Task: estimate the r2SCAN result for a Zn atom (neighbours O at 1.93, 2.05, 2.12 and 2.13 Å; H at 1.70 Å; nearest metal Zn at 3.04 Å; 1.7 Å from the defect) at interstitial H (charge 0; as H on metal; nearest metals Zn at 1.7 Å, Zn at 1.7 Å, Ga at 2.9 Å, Zn at 3.0 Å and Zn at 3.1 Å) in amorphous Ga-Zn oxide (Ga:Zn = 1:5) (remark: a learned potential made the glass; the structure isn't a minimum in HSE06; the isotropic part lacks core polarization; this form is never the stable one in HSE06).
Answer: zinc-67 isotropic hyperfine constant -35.7 MHz, smallest-magnitude ⁶⁷Zn A-tensor principal component -17.6 MHz, intermediate-magnitude ⁶⁷Zn A-tensor principal component -36.4 MHz and ⁶⁷Zn hyperfine tensor eigenvalue of greatest magnitude -53.1 MHz

Q: What does transition-state theory on HSE06-D3(BJ)//r2SCAN+rVV10 give for tetrakis(dimethylamido)hafnium adsorbed on a full inhibitor layer of acetic acid (bound by AcOH + OH* → C2H3O2* + H2O; 4.1 per nm²) on OH-terminated amorphous TiO$_{2}$ (4.1 OH nm⁻²) (in-plane cell area 1.46 nm²) (remark: not checked against measurements; one patch of a glass that a learned potential made; with estimated vibrations)?
A: The log10 of the first-order rate constant for molecular desorption in s⁻¹ at 150 °C is 11.2.

Task: estimate the transition-state theory on rev-vdW-DF2//r2SCAN+rVV10 result for (cyclopentadienyl)tris(dimethylamido)hafnium adsorbed on a full inhibitor layer of iodoethane (bound by EtI → C2H5* + I*; 1.7 per nm²) on OH-terminated amorphous HfO$_{2}$ (6.7 OH nm⁻²) (in-plane cell area 1.19 nm²) (remark: not checked against measurements; one patch of a glass that a learned potential made; with estimated vibrations).
Answer: Arrhenius E$_{a}$ for molecular desorption at 250 °C 0.82 eV, log10 of the first-order rate constant for molecular desorption in s⁻¹ at 150 °C 9.4, log10 of the first-order rate constant for molecular desorption in s⁻¹ at 250 °C 11.2 and log10 of the first-order rate constant for molecular desorption in s⁻¹ at 350 °C 12.5

Q: What does LAK + Boltzmann transport with a constant mean free path give for tetragonal Pt$_{2}$CuIn (space group #123) (after r2SCAN structural relaxation) (remark: not checked against measurements)?
A: The three-axis-averaged transverse orbital Δρ/ρ(0) at Bℓ = 100 T nm (ℓ the mean free path) is 2.1 %, the three-axis-averaged transverse orbital Δρ/ρ(0) at Bℓ = 1000 T nm (ℓ the mean free path) is 56 %, the orbital contribution to the longitudinal magnetoresistance at Bλ = 100 T nm, averaged over x, y and z is 0.92 % and the orbital contribution to the longitudinal magnetoresistance at Bλ = 1000 T nm, averaged over x, y and z is 20 %.

Task: estimate the rev-vdW-DF2 result for single Mo atom on S-deficient freestanding monolayer 1H-TaS$_{2}$, one S atom removed from the top surface (adsorbed from below).
Answer: electrons lost by Mo according to Bader charge analysis 0.71 e, Hirshfeld moment on Mo 0.00 μB, M$_{tot}$ 0 μB, minimum Mo–S distance 2.32 Å and minimum Mo–Ta distance 2.71 Å

Q: What does r2SCAN+rVV10 give for the reaction B-N + HF → B-F + H-N of one molecule with one B-N bond in amorphous sp²-BN (at one 1.48 Å bond picked for a low transition state, with the attacked B bonded to 3 N, and the leaving N to 3 B at angles of 102° and 143° to the bond, before the molecule comes) (remark: the glass is a bond-switching model)?
A: The Bader effective charge of the B being attacked is 2.28 e and the Bader charge on the leaving N atom is -2.26 e.

Task: estimate the r2SCAN+rVV10 result for the reaction Ru(tmm)(CO)3 → Ru(tmm)(CO)2* + CO (Ru(tmm)(CO)3 = tricarbonyl(trimethylenemethane)ruthenium) at a full inhibitor layer of acetic acid (bound by AcOH + OH* → C2H3O2* + H2O; 3.8 per nm²), less one molecule per cell, on disordered RuO2 layer on Ru(0001), with 3.8 OH per nm² (a model of ruthenium's native oxide) (1.57 nm² cell) (remark: not checked against measurements; one patch of a glass that a learned potential made; the reference layer relaxed to a lower form).
Answer: overall reaction energy, separated reactants to separated products 0.65 eV

Q: What does r2SCAN-D4//ωB97X-D3(BJ) give for the gas-phase reaction e + GaCl$_{2}$(PH$_{3}$) → GaCl(PH$_{3}$) + Cl⁺ + 2e (remark: not checked against measurements)?
A: The thermochemical threshold at 0 K is 15.62 eV.

Task: estimate the PBEsol on HSE06 geometries result for the mean line of the regular Si atoms inside the Si in a stack of nitrided SiO$_{2}$ film on the Si(001) substrate (remark: one small model of the interface; the frozen core made Si's shifts 12% too large in test molecules).
Answer: site-to-site standard deviation of the initial-state Si 2p binding energy shift 0.07 eV

Q: What does RPBE//r2SCAN+rVV10 give for the reaction 1/2 Cl2(g) → Cl(surface) on platinum (110) surface, bare before adsorption, with 13.8 × 10¹⁴ Cl atoms/cm² adsorbed (0.87 nm² slab cell) (remark: r2SCAN+rVV10 missed its lab check; a rebuilt layer, which a real surface needn't reach; its electronic state is in doubt; r2SCAN+rVV10's magnetism here may be an artefact)?
A: The mean reaction energy between zero coverage and this coverage is -0.82 eV and the incremental reaction energy, averaged from 9.2 per nm² up to this coverage is -0.33 eV.

Q: What does r2SCAN give for the fcc Cu/MnP-type NiSi interface with (111)/(010) orientation (sequence from the lowest layer up, 16:3 near-coincidence of surface cells, strains within 2.4%, 9° rotation between one crystal's close-packed rows and the next's) (remark: an idealized interface)?
A: The d$_{int}$ between the lower Cu and the upper NiSi is 2.05 Å, the shortest Cu–Si bond across the interface of lower Cu and upper NiSi is 2.25 Å and the shortest Cu–Ni bond across the interface of lower Cu and upper NiSi is 2.39 Å.

Q: What does r2SCAN+rVV10 give for a free-standing (100) film of 6 cation layers cut from polar orthorhombic (Pca21) ZrO2 (polar axis c, with 2 HCl taken up on each face per 26 Å² cell) (remark: not checked against measurements)?
A: The surface energy σ (mean of both faces, relative to the crystal and free HCl at 0 K) is -0.09 J/m², the total energy referenced to the bulk monoclinic (P21/c) crystal and isolated HCl molecules at T = 0 K is 9.5 meV per cation, the bulk energy difference ΔE, parent phase minus monoclinic (P21/c) phase is 34.8 meV per cation and the reaction energy per HCl taken up by the bare film (negative if exothermic) is -1.494 eV.

Task: estimate the r2SCAN ΔSCF result for an In atom (neighbours O at 2.08, 2.09, 2.17, 2.24, 2.37 and 2.40 Å; nearest metal In at 3.01 Å) in a-InGaZnO (In:Ga:Zn = 4:2:3) (defect-free, melt-quenched sample 2) (remark: not checked against measurements; a learned potential made the glass).
Answer: E$_{B}$(In 3d) − ⟨E$_{B}$(In 3d, defect-free film)⟩ 0.20 eV

Task: estimate the r2SCAN with HSE06 band edges result for a substitutional strontium impurity in α-Ge (remark: an unsure finite-size correction; not converged with the cell's size; a charge may not be stable; this method missed its lab check on levels).
Answer: zero-phonon line energy E$_{ZPL}$ for capture of a hole by the defect with charge -2 0.41 eV

Q: What does HSE06 on r2SCAN geometries give for a Zn atom (bonded to 4 O; 3.91 Å from the defect) at an O vacancy holding one H (charge -1; as H on metal; the missing O was bonded to 3 In; nearest metals In at 2.1 Å, In at 2.1 Å, In at 2.3 Å, In at 3.5 Å and Zn at 3.5 Å) in amorphous In-Zn oxide (In:Zn = 1:5) (remark: such values missed their lab check; a learned potential made the glass; it may ionize in a larger cell; metals trap two of the electrons, and in HSE06 such forms are almost never as stable as charge +1)?
A: The ⁶⁷Zn quadrupolar coupling constant C_Q is -19.0 MHz.

Q: What does LAK on r2SCAN geometries give for an O atom (bonded to 2 In and 1 Ga; 3.51 Å from the defect) at an O vacancy (charge +2; the missing O was bonded to 3 In and 1 Zn; nearest metals In at 2.2 Å, Zn at 2.3 Å, In at 2.4 Å, In at 2.6 Å and Ga at 3.1 Å) in am-InGaZnO$_{4}$ (remark: such values missed their lab check; a learned potential made the glass)?
A: The NQCC C_Q for ¹⁷O is 3.70 MHz.